Computed values

Task: estimate the PBE result for a 2D form of NbS2 (remark: doubtful).
Answer: density of states within about 0.4 eV of the Fermi level 0.676 states/eV per atom

Q: What does PET-OMat-S (machine-learned potential) give for RuNiSi2 (space group No. 123)?
A: The elastic constant C44 is 71.74 GPa, the Poisson's ratio (Hill average) is 0.357, the longitudinal speed of sound in a polycrystal is 6.300 km/s, the transverse speed of sound in a polycrystal is 2.971 km/s and the elastic Debye temperature is 434.6 K.